{"formula": "a-InGaZnO4 at a low density of 5.53 g/cm³", "case": "O atom (bonded to 3 In and 1 Zn; 3.14 Å from the defect) at an O vacancy holding one H (charge +1; as H on metal; the missing O was bonded to 1 In and 2 Zn; nearest metals Zn at 1.5 Å, Zn at 1.6 Å, In at 2.5 Å, Ga at 2.9 Å and Zn at 3.4 Å)", "xc": "LAK on r2SCAN geometries", "remark": "such values missed their lab check; a learned potential made the glass", "¹⁷O quadrupolar coupling constant C_Q [MHz]": 2.80}